Calculated properties

r2SCAN+rVV10 predicts that a graphene-supported single F adatom has a nearest-neighbour distance to C at the saddle point for the most facile hop of 2.26 Å, an elevation above the unadsorbed surface's outermost atom at the activated state of the easiest hop of 2.17 Å, a Bader charge at the saddle point of the lowest-barrier hop of -0.61 e and an adatom spin moment magnitude (Hirshfeld) at the lowest-barrier hopping saddle point of 0.25 Bohr magnetons.